Relaxed structures from a DFT study of Sc on Si's site at the C core of the 30° Shockley partial in SiC (F-43m)

They can include metastable forms and reference structures, such as a clean host or a free molecule. Learned potentials proposed many of the starting structures, and made any amorphous part.

The defect in the dipole's cell (C288ScSi287, net moment 1 μB), relaxed in r2SCAN:
576
Lattice="16.4965 -15.1155 0.7512 15.6266 15.1155 -0.6638 0 0 12.3218" pbc="T T T"
C 9.606 7.231 -0.272
Si 20.339 5.351 -0.165
C 20.323 7.226 -0.172
Si 11.402 7.849 -0.188
Si 22.092 7.862 -0.228
C 11.422 9.749 -0.172
Si 13.279 2.822 -0.084
Si 18.617 2.834 -0.073
C 13.227 4.71 -0.139
C 18.575 4.715 -0.12
Si 15.003 5.336 -0.119
C 14.988 7.224 -0.133
Si 16.765 7.85 -0.129
C 16.769 9.735 -0.107
Si 13.218 10.367 -0.111
Si 18.546 10.36 -0.126
C 18.562 12.241 -0.078
Si 16.939 0.312 0.041
C 16.86 2.197 -0.046
C 13.264 12.262 -0.044
Si 15.067 12.896 -0.025
C 9.982 -0.386 0.124
C 15.183 -0.321 0.061
Si 11.668 0.298 0.053
C 13.506 -2.838 0.173
Si 9.993 -2.259 0.234
Si 20.637 -2.19 0.185
C 22.515 -5.318 0.311
C 24.321 -2.755 0.336
Si 8.253 -4.812 0.368
Si 24.312 -4.685 0.386
C 8.273 -2.994 0.365
C 6.464 -5.394 0.452
Si 4.699 -2.24 0.54
Si 26.151 -2.19 0.637
C 4.71 -0.359 0.634
Si 3.031 0.32 0.724
C 31.675 -0.322 0.835
C 26.31 -0.29 0.921
Si 29.928 0.319 0.884
C 3.174 2.214 0.869
Si 4.995 2.815 0.939
C 5.086 4.722 1.037
Si 26.54 2.905 1.126
C 8.839 2.109 1.231
C 26.547 4.767 1.164
Si 6.903 5.349 1.184
Si 8.704 7.876 1.241
C 7.353 -0.494 1.265
C 24.765 2.338 1.264
C 10.529 4.706 1.33
Si 22.993 5.391 1.287
C 22.985 7.253 1.295
Si 24.756 0.528 1.448
Si 10.556 2.803 1.387
Si 21.265 2.854 1.407
C 15.906 4.711 1.43
C 21.237 4.731 1.368
Si 12.311 5.331 1.384
Si 17.676 5.341 1.419
C 12.307 7.228 1.365
C 17.658 7.223 1.407
Si 14.092 7.85 1.404
Si 19.431 7.852 1.379
C 14.106 9.743 1.428
C 19.43 9.729 1.397
Si 15.892 10.368 1.444
C 23.132 -0.296 1.544
C 14.19 2.194 1.482
C 19.519 2.207 1.473
Si 15.953 2.826 1.481
C 15.931 12.259 1.503
Si 17.72 12.894 1.491
C 12.531 -0.329 1.63
C 17.853 -0.317 1.594
Si 9.002 0.276 1.57
Si 14.281 0.309 1.592
Si 19.602 0.324 1.564
C 14.394 -12.902 1.683
Si 16.18 -12.272 1.659
C 16.227 -10.382 1.722
Si 18.018 -9.755 1.731
Si 16.222 -4.719 1.74
C 16.178 -2.834 1.694
Si 12.611 -2.21 1.713
Si 17.945 -2.203 1.69
Si 12.696 -9.733 1.773
C 12.692 -7.857 1.795
C 18.031 -7.862 1.76
Si 14.468 -7.23 1.763
Si 19.821 -7.238 1.795
C 14.449 -5.348 1.754
C 19.812 -5.342 1.781
Si 10.89 -4.736 1.818
Si 21.599 -4.71 1.829
C 10.86 -2.861 1.786
C 21.564 -2.813 1.77
Si 7.355 -2.294 1.844
Si 23.346 -2.173 1.802
C 23.4 -7.85 1.897
Si 9.137 -7.245 1.895
C 9.126 -5.381 1.909
C 25.218 -5.322 1.963
Si 5.576 -4.762 2.007
C 5.585 -2.895 2.034
Si 27.025 -4.729 2.108
Si 5.733 0.273 2.093
C 27.061 -2.828 2.178
Si 28.882 -2.218 2.254
C 2.182 -0.328 2.268
Si 0.438 0.315 2.318
C 29.016 -0.321 2.403
C 5.734 2.091 2.433
Si 27.298 0.341 2.483
C 27.379 2.231 2.638
C 7.814 4.86 2.737
Si 25.664 5.389 2.727
Si 23.878 2.947 2.825
C 23.881 4.792 2.814
Si 9.6 5.346 2.833
C 9.627 7.26 2.808
C 22.16 2.231 2.949
Sc 7.744 2.714 2.925
C 13.224 4.706 2.942
Si 20.34 5.354 2.916
C 14.989 7.224 2.948
C 20.324 7.231 2.908
Si 11.409 7.865 2.891
Si 22.094 7.87 2.851
C 11.426 9.764 2.909
C 11.496 2.18 2.981
C 16.861 2.198 3.032
Si 13.267 2.816 3
Si 18.617 2.835 3.007
C 18.576 4.717 2.959
Si 15.001 5.335 2.962
Si 16.768 7.851 2.952
C 16.777 9.739 2.974
Si 13.219 10.374 2.97
Si 18.558 10.366 2.955
C 13.258 12.268 3.038
C 18.597 12.254 3.004
C 15.197 -0.321 3.137
C 20.496 -0.308 3.132
Si 11.585 0.301 3.145
Si 16.946 0.313 3.118
Si 22.218 0.351 3.063
Si 15.058 12.897 3.057
C 17.042 -12.905 3.191
Si 13.535 -12.26 3.244
Si 18.84 -12.279 3.194
Si 15.273 -2.205 3.222
C 9.8 -0.353 3.229
C 13.566 -10.375 3.297
C 18.898 -10.385 3.272
Si 20.701 -9.765 3.321
Si 15.349 -9.748 3.274
C 15.355 -7.861 3.298
C 20.718 -7.862 3.349
Si 11.805 -7.234 3.347
Si 17.138 -7.234 3.298
C 11.788 -5.361 3.342
C 17.122 -5.346 3.288
Si 13.554 -4.723 3.296
Si 18.903 -4.72 3.305
C 13.515 -2.842 3.251
C 18.858 -2.83 3.254
Si 9.947 -2.22 3.319
Si 20.63 -2.195 3.272
C 10.033 -7.868 3.407
Si 22.514 -7.234 3.426
C 22.518 -5.321 3.399
C 24.325 -2.753 3.417
C 6.457 -5.376 3.532
Si 8.219 -4.732 3.453
Si 24.315 -4.686 3.469
C 8.18 -2.821 3.454
Si 4.767 -2.249 3.625
Si 26.166 -2.2 3.715
C 4.933 -0.369 3.717
Si 3.139 0.299 3.803
C 31.646 -0.323 3.921
C 26.371 -0.309 3.999
Si 29.904 0.321 3.975
C 3.211 2.195 3.99
Si 5.019 2.794 4.009
Si 24.751 0.529 4.1
C 5.099 4.706 4.113
Si 26.543 2.909 4.212
C 26.548 4.769 4.246
Si 6.909 5.35 4.248
C 24.776 2.334 4.34
Si 8.709 7.876 4.319
C 10.524 4.689 4.411
C 21.234 4.732 4.448
Si 22.99 5.393 4.373
C 12.306 7.225 4.444
C 22.984 7.254 4.373
Si 10.596 2.776 4.52
Si 21.259 2.855 4.493
C 15.908 4.711 4.51
Si 12.309 5.326 4.463
Si 17.677 5.341 4.499
C 17.659 7.223 4.488
Si 14.092 7.849 4.484
Si 19.431 7.851 4.46
C 14.106 9.742 4.507
C 19.429 9.727 4.481
Si 15.893 10.368 4.522
C 23.189 -0.275 4.626
C 8.921 2.039 4.631
C 14.194 2.194 4.562
C 19.513 2.207 4.553
Si 15.956 2.825 4.56
C 15.932 12.258 4.577
Si 17.722 12.894 4.564
Si 16.176 -12.27 4.745
C 12.539 -0.331 4.681
C 17.841 -0.318 4.676
Si 14.286 0.309 4.655
Si 19.586 0.324 4.652
C 14.386 -12.901 4.766
C 16.225 -10.38 4.805
Si 18.016 -9.753 4.814
C 18.03 -7.861 4.841
Si 14.467 -7.23 4.845
C 14.447 -5.348 4.837
Si 16.22 -4.719 4.822
C 10.86 -2.865 4.843
C 16.174 -2.834 4.776
Si 12.611 -2.213 4.781
Si 17.94 -2.203 4.772
Si 12.696 -9.732 4.856
C 12.692 -7.856 4.877
Si 19.821 -7.237 4.877
C 19.814 -5.34 4.862
Si 10.891 -4.739 4.885
Si 21.601 -4.706 4.913
C 21.572 -2.806 4.851
Si 23.359 -2.158 4.888
Si 8.985 0.236 4.882
C 23.405 -7.853 5.01
Si 9.137 -7.248 4.956
C 9.127 -5.386 4.954
C 25.217 -5.322 5.047
Si 5.575 -4.77 5.1
Si 7.344 -2.299 5.108
Si 27.023 -4.725 5.191
C 5.581 -2.908 5.15
C 27.054 -2.823 5.269
Si 28.874 -2.212 5.34
C 2.192 -0.327 5.316
Si 0.444 0.315 5.376
Si 5.734 0.282 5.354
C 28.986 -0.313 5.498
Si 27.244 0.351 5.596
C 5.975 2.172 5.56
C 7.355 -0.499 5.691
C 27.369 2.235 5.724
C 7.815 4.664 5.84
Si 25.656 5.392 5.809
Si 7.853 2.734 5.919
Si 23.88 2.917 5.905
C 23.88 4.779 5.888
Si 9.609 5.313 5.918
C 9.608 7.229 5.887
Si 22.092 7.86 5.932
C 22.155 2.228 6.023
C 13.231 4.711 6.023
C 18.575 4.715 6.041
Si 15.005 5.338 6.043
Si 20.339 5.351 5.998
C 14.99 7.226 6.029
C 20.323 7.226 5.989
Si 11.403 7.85 5.969
Si 16.767 7.851 6.033
C 11.421 9.752 5.988
Si 13.218 10.369 6.048
Si 18.55 10.363 6.035
Si 22.239 0.349 6.132
C 11.553 2.182 6.088
C 16.86 2.197 6.115
Si 13.297 2.823 6.093
Si 18.616 2.833 6.089
C 16.772 9.737 6.054
C 18.57 12.246 6.085
C 13.263 12.264 6.114
Si 15.065 12.897 6.135
C 15.181 -0.321 6.221
C 20.499 -0.303 6.195
Si 11.684 0.294 6.227
Si 16.937 0.312 6.201
C 17.044 -12.905 6.272
Si 13.527 -12.262 6.328
Si 18.842 -12.277 6.282
C 13.504 -2.838 6.334
C 18.857 -2.83 6.332
Si 15.266 -2.205 6.303
Si 20.628 -2.189 6.349
C 10.004 -0.401 6.324
C 13.564 -10.376 6.379
C 18.901 -10.384 6.35
Si 20.706 -9.772 6.4
Si 15.347 -9.748 6.355
C 15.355 -7.861 6.379
C 20.719 -7.868 6.43
Si 11.799 -7.23 6.429
Si 17.137 -7.235 6.378
C 11.779 -5.355 6.424
C 17.122 -5.346 6.368
Si 13.548 -4.72 6.377
Si 18.902 -4.719 6.385
Si 10.002 -2.268 6.41
C 10.024 -7.854 6.488
Si 22.511 -7.232 6.515
C 22.514 -5.322 6.485
Si 8.256 -4.818 6.529
C 8.279 -3.002 6.529
C 24.318 -2.758 6.5
C 6.465 -5.396 6.614
Si 24.312 -4.686 6.552
Si 4.711 -2.234 6.705
Si 26.145 -2.176 6.806
C 4.74 -0.338 6.81
Si 3.051 0.318 6.893
C 31.67 -0.323 6.993
Si 29.92 0.32 7.046
C 26.292 -0.281 7.097
C 3.238 2.209 7.058
Si 5.071 2.818 7.107
C 5.099 4.712 7.204
Si 26.519 2.901 7.294
C 26.543 4.767 7.326
Si 6.909 5.311 7.341
C 7.374 -0.507 7.428
C 24.748 2.349 7.417
Si 22.993 5.392 7.45
Si 8.707 7.866 7.4
C 8.8 2.138 7.536
C 10.529 4.698 7.493
C 21.237 4.73 7.529
Si 12.315 5.33 7.544
C 12.304 7.225 7.525
C 22.985 7.254 7.455
Si 19.433 7.852 7.54
C 19.518 2.207 7.635
Si 10.581 2.801 7.566
Si 15.962 2.826 7.647
Si 21.267 2.851 7.572
C 15.909 4.711 7.592
Si 17.678 5.342 7.581
C 17.66 7.224 7.569
Si 14.091 7.85 7.565
C 14.104 9.742 7.588
C 19.432 9.73 7.558
Si 15.892 10.369 7.604
C 23.087 -0.307 7.667
Si 19.597 0.323 7.725
Si 24.724 0.532 7.748
C 14.203 2.194 7.654
C 15.931 12.259 7.662
Si 17.721 12.895 7.65
C 14.39 -12.902 7.845
Si 16.177 -12.271 7.824
C 12.542 -0.331 7.802
C 17.848 -0.318 7.755
Si 9.011 0.259 7.758
Si 14.291 0.309 7.759
C 16.226 -10.381 7.884
Si 18.017 -9.754 7.894
Si 12.691 -9.734 7.935
C 18.029 -7.863 7.921
Si 14.466 -7.23 7.923
C 14.447 -5.348 7.914
C 19.809 -5.345 7.942
Si 16.22 -4.719 7.9
C 16.176 -2.834 7.854
C 21.555 -2.818 7.931
Si 12.616 -2.214 7.879
Si 17.942 -2.203 7.851
C 12.691 -7.858 7.955
Si 19.818 -7.24 7.957
Si 10.893 -4.74 7.984
Si 21.594 -4.71 7.994
C 10.865 -2.867 7.958
Si 7.363 -2.306 8.006
Si 23.331 -2.162 7.954
C 23.414 -7.886 8.077
Si 9.137 -7.246 8.057
C 9.128 -5.384 8.072
C 25.218 -5.33 8.125
Si 5.578 -4.763 8.168
C 5.591 -2.895 8.196
Si 27.023 -4.73 8.268
C 27.061 -2.831 8.34
Si 5.799 0.274 8.27
Si 28.881 -2.218 8.414
C 2.185 -0.326 8.425
Si 0.439 0.315 8.475
C 29.021 -0.322 8.563
C 5.987 2.154 8.65
Si 27.295 0.328 8.651
C 27.371 2.227 8.798
C 7.811 4.664 8.926
Si 25.662 5.39 8.89
Si 7.821 2.74 8.968
Si 23.888 2.953 8.989
C 23.878 4.8 8.977
Si 9.606 5.313 9.004
C 9.607 7.227 8.969
Si 22.096 7.869 9.013
C 11.494 2.179 9.148
C 22.165 2.227 9.11
C 13.223 4.705 9.104
C 18.578 4.717 9.121
Si 15.002 5.335 9.124
Si 20.342 5.354 9.077
C 14.988 7.224 9.109
C 20.326 7.231 9.069
Si 11.401 7.849 9.051
Si 16.768 7.852 9.113
C 16.776 9.74 9.134
C 11.418 9.75 9.069
Si 13.215 10.368 9.13
Si 18.558 10.368 9.115
Si 22.221 0.337 9.216
C 16.869 2.198 9.197
Si 13.273 2.816 9.165
Si 18.622 2.834 9.17
C 13.256 12.263 9.198
C 18.598 12.257 9.163
Si 15.056 12.896 9.216
C 17.053 -12.904 9.348
C 15.204 -0.323 9.303
C 20.49 -0.306 9.292
Si 11.591 0.298 9.311
Si 16.952 0.313 9.283
Si 13.523 -12.262 9.403
Si 18.857 -12.276 9.357
C 18.902 -10.383 9.432
Si 15.345 -9.746 9.433
C 17.12 -5.345 9.448
C 13.519 -2.844 9.415
C 18.855 -2.83 9.415
Si 15.276 -2.207 9.385
Si 20.626 -2.192 9.431
C 9.798 -0.349 9.399
C 13.564 -10.375 9.457
Si 20.704 -9.767 9.487
C 15.353 -7.86 9.458
C 20.719 -7.865 9.509
Si 11.806 -7.236 9.51
Si 17.135 -7.233 9.458
C 11.791 -5.365 9.506
Si 13.556 -4.725 9.458
Si 18.9 -4.719 9.465
Si 9.949 -2.223 9.487
C 10.033 -7.867 9.57
Si 22.516 -7.243 9.589
C 22.519 -5.327 9.558
Si 8.22 -4.734 9.616
Si 24.315 -4.683 9.628
C 8.182 -2.821 9.618
C 24.329 -2.747 9.574
C 6.458 -5.376 9.694
Si 4.768 -2.242 9.781
Si 26.177 -2.19 9.882
C 4.941 -0.351 9.867
Si 3.142 0.303 9.957
C 31.648 -0.324 10.076
Si 29.907 0.319 10.132
Si 24.775 0.53 10.125
C 3.248 2.198 10.131
C 26.417 -0.316 10.192
Si 5.069 2.807 10.195
C 5.099 4.71 10.28
Si 26.539 2.908 10.375
C 26.551 4.772 10.408
Si 6.905 5.315 10.427
C 24.782 2.343 10.505
Si 22.993 5.394 10.535
C 22.985 7.256 10.537
Si 8.705 7.867 10.482
C 8.743 2.13 10.586
Si 10.551 2.79 10.649
C 10.518 4.691 10.577
C 21.237 4.731 10.61
Si 12.308 5.324 10.627
C 12.301 7.221 10.606
C 17.658 7.223 10.649
Si 14.089 7.847 10.645
Si 19.431 7.851 10.621
C 19.428 9.727 10.641
C 14.196 2.193 10.721
C 19.519 2.207 10.717
Si 15.958 2.825 10.721
Si 21.267 2.853 10.651
C 15.908 4.71 10.671
Si 17.677 5.341 10.66
C 14.104 9.74 10.668
Si 15.891 10.367 10.683
C 15.93 12.257 10.737
Si 17.719 12.894 10.722
C 12.541 -0.333 10.841
C 17.849 -0.317 10.843
C 23.204 -0.269 10.778
Si 14.289 0.308 10.817
Si 19.596 0.324 10.815
C 14.384 -12.902 10.92
Si 16.171 -12.268 10.896
C 16.177 -2.834 10.939
Si 12.613 -2.215 10.943
Si 17.943 -2.203 10.934
C 16.224 -10.378 10.961
Si 12.696 -9.731 11.016
Si 18.014 -9.748 10.971
C 12.694 -7.856 11.039
C 18.029 -7.857 10.999
Si 14.468 -7.229 11.006
Si 19.819 -7.234 11.035
C 14.449 -5.348 10.999
C 19.814 -5.338 11.02
Si 10.893 -4.741 11.046
Si 16.222 -4.719 10.983
C 10.863 -2.868 11.003
C 21.573 -2.804 11.007
Si 23.361 -2.144 11.038
Si 8.931 0.268 11.005
Si 9.137 -7.247 11.118
C 9.128 -5.384 11.118
Si 21.601 -4.702 11.068
C 23.412 -7.882 11.155
C 25.216 -5.329 11.205
Si 5.574 -4.768 11.26
C 5.577 -2.905 11.307
Si 7.337 -2.293 11.268
Si 27.022 -4.734 11.353
C 27.06 -2.835 11.431
Si 28.879 -2.214 11.502
C 2.186 -0.327 11.467
Si 0.441 0.316 11.53
Si 5.713 0.291 11.524
C 29.008 -0.317 11.665
Si 27.269 0.341 11.736
C 5.938 2.175 11.748
C 7.335 -0.487 11.848
C 27.379 2.231 11.883
C 7.801 4.678 12.006
Si 25.66 5.394 11.968
Si 7.801 2.752 12.059
Si 23.895 2.916 12.051
C 23.885 4.778 12.054
Si 9.599 5.316 12.089
C 11.521 2.184 12.214
C 22.166 2.233 12.188
Si 22.263 0.359 12.277
C 17.036 -12.904 12.414
Si 18.83 -12.272 12.42
C 20.521 -0.302 12.365
Si 13.531 -12.262 12.486
C 13.567 -10.376 12.539
C 18.897 -10.379 12.502
Si 15.349 -9.747 12.515
C 15.356 -7.861 12.54
Si 17.138 -7.233 12.539
C 17.125 -5.345 12.53
Si 13.55 -4.72 12.538
Si 18.905 -4.718 12.545
C 18.863 -2.827 12.494
Si 15.268 -2.205 12.465
Si 20.7 -9.764 12.564
C 20.716 -7.86 12.584
Si 11.801 -7.23 12.59
C 11.78 -5.355 12.585
C 10.025 -7.853 12.65
Si 22.51 -7.229 12.663
